1. triclinic AcMnO6Tl2 in P1, No. 1: r2SCAN meta-GGA net magnetic moment μ 0.00 μ_B/atom
2. monoclinic Cl4HgInTl in C2/m, No. 12: r2SCAN+rVV10 number of electrons in occupied 6s states per Tl atom 2.0, Tl 6s-band center vs. VBM (occupied states) -3.78 eV, number of electrons in occupied 6p states per Tl atom 0.7, number of electrons in occupied 5d states per Hg atom 10, Hg 5d-band center vs. VBM (occupied states) -4.52 eV, number of electrons in occupied 5s states per In atom 0.8
3. triclinic C15H9BrN2O in P-1, No. 2: r2SCAN+rVV10 second-order elastic constant C44 13.3 GPa, second-order elastic constant C55 10.6 GPa, second-order elastic constant C66 6.7 GPa, second-order elastic constant C14 2.5 GPa, second-order elastic constant C15 2.2 GPa, second-order elastic constant C16 3.3 GPa
4. orthorhombic Mn2O8PaTa in Imm2, No. 44: HSE06 hybrid DFT largest unsigned sphere-projected magnetic moment among manganese sites 3.19 μ_B
5. BiCrTaO6 in Cmm2: r2SCAN+U shifted to the HSE06 gap n (E ∥ a, λ = 589 nm) 2.30, n_b(589 nm) 2.37, index of refraction along c at a wavelength of 589 nm 2.22
6. orthorhombic GaMg2Zn3 in Fmmm, No. 69: r2SCAN meta-GGA density 5.13 g/cc
7. monoclinic C11H9N3O2S in P2_1, No. 4: r2SCAN+rVV10 average electron effective mass 4.60 mₑ
8. monoclinic La4N2Se3 in C2/m, No. 12: r2SCAN+rVV10 shifted to the HSE06 gap calculated onset energy in excess of the band gap E_g 0.63 eV, direct absorption onset at α = 10 μm⁻¹ 2.87 eV, 589 nm absorption coefficient due to k-conserving transitions 0.00 per μm, ideal solar conversion efficiency of a 0.5 micron thick PV cell without phonon-assisted absorption 10.6 %